DFT results

Crystal, Symmetry, Theory, Result
Cs₃F₆Ho, C2/m, r²SCAN, shortest Ho–F bond length 2.16 Å; shortest Cs–F bond length 2.90 Å
AsNa₂S₂, C2/m, r²SCAN, shortest As–S bond length 2.22 Å; shortest Na–S bond length 2.78 Å
Mn3O2F6, P-1, r2SCAN+U, shortest Mn–F bond length 1.82 Å; shortest Mn–O bond length 1.85 Å
AuPt₃Sr₄, Pmm2, r²SCAN, shortest Pt–Au bond length 2.82 Å; smallest platinum–platinum separation d_min 2.83 Å; shortest Sr–Pt bond length 3.12 Å
HgKSeTl, F4̄3m, r2SCAN+rVV10, shortest Hg–Tl bond length 3.35 Å; shortest K–Se bond length 3.35 Å
O₆PuTa, C2/m, r²SCAN, shortest Ta–O bond length 1.97 Å; shortest Pu–O bond length 1.99 Å
Eu₂CmTaO₆, P2₁/c, r²SCAN, shortest Ta–O bond length 2.00 Å; minimum Cm–O interatomic distance 2.32 Å; shortest Eu–O bond length 2.45 Å
NbPt₉Zr₂, P4/mmm, r²SCAN, shortest Nb–Pt bond length 2.80 Å; smallest platinum–platinum separation d_min 2.80 Å; shortest Zr–Pt bond length 2.83 Å
BaMoN₄Zr, P2₁/m, r²SCAN, shortest Mo–N bond length 1.77 Å; shortest Zr–N bond length 2.16 Å; shortest Ba–N bond length 2.57 Å
Ir₂Rh₇, P3̄1m, r²SCAN, shortest Rh–Ir bond length 2.69 Å; smallest rhodium–rhodium separation d_min 2.69 Å
Cr3GaC, Cmcm, r²SCAN, shortest Cr–C bond length 1.96 Å; shortest Cr–Ga bond length 2.57 Å
C₁₅H₁₃ClI₂N₂O₃, P1̄, r2SCAN+rVV10, shortest H–O bond length 0.98 Å; shortest H–N bond length 1.03 Å; shortest C–H bond length 1.08 Å; shortest C–O bond length 1.23 Å; shortest C–N bond length 1.29 Å; smallest carbon–carbon separation d_min 1.38 Å